Computed values

Within DD-PBE0 on HSE06 geometries, a N dopant on an O site complexed with a F dopant on an O site in bixbyite In$_2$O$_3$ (space group No. 206) (charge +1, spin 1/2, about C1 symmetry, nucleus: In with 5 O at 2.09 to 2.21 Å and 1 N at 2.54 Å, 2.54 Å from the atom with the most spin) (remark: the isotropic part lacks core polarization) is found to have an isotropic ¹¹⁵In hyperfine coupling a of -191 MHz and an axial ¹¹⁵In hyperfine coupling b (A∥ = a + 2b) of 12.7 MHz.
Within DFT (r2SCAN), amorphous Ti$_{42}$C$_{17}$N$_{41}$ with one added W atom (atom relaxed after insertion at the largest voids, unweighted mean over sites) (remark: this method missed its lab check; a learned potential made the glass; the glass settled further at some sites; single hops understate the barrier to diffusion) is found to have a barrier of the easiest single hop of 1.29 eV and a solution energy at the easiest hop's saddle (against bulk W) of 2.35 eV.
Within rev-vdW-DF2 with HSE06 band edges, a Li dopant on a Mg site in MgAl$_2$O$_4$ spinel (chemical potentials referenced to the elemental phases) (remark: not checked against measurements) is found to have a formation energy with Fermi level in mid gap of 1.75 eV and a most stable charge with Fermi level in mid gap of -1 e.
the first transition state in the aqueous cleavage of the Si-Si bond of Si(OH)3-SiH3 (a cluster model of silicon) by NH2O⁻ (3 further explicit waters, etchant at 1 mol/L, associative path; at this point: Si-O forms) was studied in B3LYP-D4/C-PCM, where its Si-Si distance (bond to the leaving group) equals 2.332 Å, its magnitude of the imaginary frequency equals 82 cm-1, its Si-O distance (forming bond) equals 2.211 Å and its angle between the forming bond and the bond to the leaving group equals 78 degrees.
Within B2GP-PLYP-D3(BJ)//ωB97X-D3(BJ), the gas-phase dissociative electron attachment e⁻ + LaCl3(OMe2) → LaCl3⁻ + Me2O (remark: not checked against measurements) is found to have a thermochemical threshold energy at 0 K of -0.16 eV.
An In atom (bonded to 5 O; 3.62 Å from the defect) at interstitial H (charge +1; as a hydroxyl; nearest metals Zn at 2.4 Å, Zn at 2.4 Å, Zn at 2.4 Å, Ga at 2.4 Å and In at 2.7 Å) in amorphous InGaZnO4 of low density (5.53 g/cm³) was studied in DFT (r2SCAN) (remark: such values missed their lab check, which had only other elements; a learned potential made the glass), where its quadrupole coupling C_Q of ¹¹⁵In equals 220 MHz and its field-gradient asymmetry η equals 0.74.
Within hybrid DFT (HSE06), interstitial Li in alpha-quartz SiO2 (space group P3221) (net spin 1 μB at charge 0 and 0 μB at charge -1) (remark: one charge is never the lowest (negative U)) is found to have a transition level above valence band (0/-1) of 6.07 eV and a transition level below conduction band (0/-1) of 1.75 eV.
A N self-interstitial complexed with a H interstitial in GaN (charge 0, C1 symmetry, local vibrational mode: the 3rd highest of 8, a bend or wag of H across its bond to N) was studied in PBEsol at r²SCAN's lattice, where its harmonic wavenumber equals 1091 cm-1.